Simulation summary

When an isolated Pd solute atom in PbCdEu [P6₃mc] is calculated with r²SCAN (remark: it replaces Cd), the ΔH_sol at saturation is 0.09 eV and the change in volume on solute incorporation is -12.1 Å³ per solute atom. We ran HSE06 on ordered Hg₀.₅Cd₀.₅Se(010) surface [Pmn2₁] (half a layer of HgSe termination above HgSe, from the bulk band edges) and found that its EA is 5.29 eV. We ran r2SCAN+rVV10 with HSE06 band edges on N_S in ordered Sb₂Se₀.₇₅S₂.₂₅ [P-1] (2i position, fractional coordinates 0.48, 0.81, 0.21) (remark: further charges may be stable) and found that its (−1/+3) transition level above the valence band is 0.36 eV and its (−1/+3) transition level below the conduction band is 1.32 eV. When WIn₆O₁₂(11-20) surface [R-3] (In termination above O, O, In and O) is calculated with r²SCAN, the surface energy γ is 1.15 J m⁻². We ran r2SCAN+rVV10 on the interchange of one N atom and one O atom in C₁₄H₁₃N₅OZn [P-1] (charge: 0) and found that its E_f (close antisite pair) is 2.40 eV. When the (010) surface of Ba2In2O5 [Pmm2] (ending in half a plane of InO over O, from the bulk band edges) is calculated with HSE06, the EA is 2.51 eV. We ran r2SCAN+rVV10 on the (103) surface of SrSn4Te5 [Immm] (ending in SnTe over SnTe and SrTe, from the bulk band edges) and found that its ionization potential is 4.03 eV. When Ge vacancy in AgAlGe2O6 [C2/c] is calculated with r2SCAN with HSE06 band edges (remark: further charges may be stable), the zero-phonon line energy E_ZPL for capture of an electron by the defect with charge 0 is 1.72 eV, the relaxation energy for electron capture in charge state 0 is 0.82 eV, the avg. phonon energy (e⁻ capture at q = 0) is 63 meV, the classical barrier for nonradiative electron capture in the 0 charge state is 0.25 eV, the emission peak energy for radiative electron capture in charge state 0 is 0.90 eV and the spectral width of the emission at T = 300 K (e⁻ capture, initial q = 0) is 0.58 eV. We ran HSE06 on the (01-12) surface of Ba3Mn2O8 [R-3m] (ending in O over Ba, from the bulk band edges) and found that its ionization potential is 5.72 eV. When a random solid solution of BN₀.₇₅P₀.₂₅ [P2₁/m] is calculated with HSE06 (remark: The cell didn't keep the structure that is given, since its atoms moved up to 1.9 Å from their sites and it was strained by 19%, so its values are those of a distorted form), the calculated band gap with SOC is 3.56 eV. When V_O in brownmillerite Al₂Ca₂O₅ (direct coordinates 0.01 0.75 0.24, Wyckoff symbol 8c) is calculated with DD-RSH-CAM (remark: further charges may be stable), the FWHM at 300 K of the luminescence from hole capture by a centre of charge +1 is 0.83 eV. When Ni₄SrO₈ [R-3m] is calculated with r2SCAN+U, the formation enthalpy is -1.26 eV/atom.